Simulation summary

When Ru30Ta45N25 in the amorphous state (rapidly cooled from the liquid state) is calculated with DFT (PBEsol) (remark: a learned potential made the glass), the smallest distance between two nitrogen atoms is 2.43 angstrom, the closest N···Ru contact is 1.95 angstrom, the closest N···Ta contact is 1.96 angstrom, the smallest distance between two ruthenium atoms is 2.45 angstrom, the closest Ru···Ta contact is 2.38 angstrom and the smallest distance between two tantalum atoms is 2.63 angstrom.

When Ti72W18N10 in the amorphous state (rapidly cooled from the liquid state) is calculated with DFT (PBEsol) (remark: a learned potential made the glass), the smallest distance between two nitrogen atoms is 2.75 angstrom, the closest N···W contact is 2.02 angstrom, the closest N···Ti contact is 1.94 angstrom, the smallest distance between two tungsten atoms is 2.45 angstrom, the closest W···Ti contact is 2.40 angstrom and the smallest distance between two titanium atoms is 2.27 angstrom.